First-principles data

DD-PBE0 on HSE06 geometries predicts that a defect pair of a substitutional C atom and a substitutional In atom in Si (charge 0, spin 1/2, about Cs symmetry, nucleus: Si with 3 Si at 2.32 to 2.34 Å and 1 In at 2.61 Å, with the most spin, mean of 2 alike) (remark: the cell is far too small for this state; the isotropic part lacks core polarization) has a ²⁹Si isotropic hyperfine coupling constant of -11.1 MHz and a ²⁹Si anisotropic HFCC A_aniso (A∥ = A_iso + 2A_aniso) of -9.13 MHz. DD-PBE0 on HSE06 geometries gives Mn on Si's site in zinc-blende SiGe (F-43m) (an ordered alloy, charge +1, spin 1, about Td symmetry, nucleus: Si with 4 Ge at 2.39 to 2.41 Å, 3.94 Å from the atom with the most spin, mean of 12 alike) (remark: may be spin-contaminated; the isotropic part lacks core polarization) a ²⁹Si isotropic hyperfine coupling constant of -7.36 MHz and a ²⁹Si anisotropic HFCC A_aniso (A∥ = A_iso + 2A_aniso) of 0.63 MHz. HSE06 predicts that a Sc dopant on a Si site in 3C-SiC (F-43m) (3C polytype, charge 0, spin 1/2, about C3v symmetry, nucleus: Si with 4 C at 1.88 to 1.89 Å, 3.3 Å from the atom with the most spin, mean of 3 alike) (remark: the isotropic part lacks core polarization) has a ²⁹Si isotropic hyperfine coupling constant of 2.63 MHz and a ²⁹Si anisotropic HFCC A_aniso (A∥ = A_iso + 2A_aniso) of -0.38 MHz. PBEsol on HSE06 geometries gives Cd on Si's site in α-quartz SiO2 (P3221) (charge +2, spin 2, about C2 symmetry, nucleus: Si with 4 O at 1.60 to 1.63 Å, 3.59 Å from the atom with the most spin, mean of 2 alike) (remark: a lower, rearranged state exists; the ground state is unsure; the isotropic part lacks core polarization) a ²⁹Si isotropic hyperfine coupling constant of 1.28 MHz and a ²⁹Si anisotropic HFCC A_aniso (A∥ = A_iso + 2A_aniso) of -0.12 MHz. DD-PBE0 on HSE06 geometries gives a Cr dopant on a Si site in sinoite (Si2N2O) (charge +1, spin 1/2, about C1 symmetry, nucleus: Si with 1 O at 1.61 Å and 3 N at 1.71 to 1.76 Å, 2.97 Å from the atom with the most spin) (remark: the isotropic part lacks core polarization) a ²⁹Si isotropic hyperfine coupling constant of -14.3 MHz and a ²⁹Si anisotropic HFCC A_aniso (A∥ = A_iso + 2A_aniso) of -1.39 MHz. PBEsol on HSE06 geometries predicts that a vanadium dopant on a Si site in β-Si3N4 (P6_3/m) (charge -1, spin 1, about Cs symmetry, nucleus: Si with 4 N at 1.68 to 1.75 Å, 2.95 Å from the atom with the most spin) (remark: the isotropic part lacks core polarization) has a ²⁹Si isotropic hyperfine coupling constant of -15.3 MHz and a ²⁹Si anisotropic HFCC A_aniso (A∥ = A_iso + 2A_aniso) of -0.66 MHz. r2SCAN on HSE06 geometries predicts that a defect pair of a Ge dopant on an Al site and a Si dopant on an Al site in AlN (charge +1, spin 1/2, about Cs symmetry, nucleus: Si with 4 N at 1.72 to 1.80 Å, part of the defect, 3.22 Å from the atom with the most spin) (remark: this charge is never the stable one; the isotropic part lacks core polarization) has a ²⁹Si isotropic hyperfine coupling constant of -2.21 MHz and a ²⁹Si anisotropic HFCC A_aniso (A∥ = A_iso + 2A_aniso) of -3.36 MHz.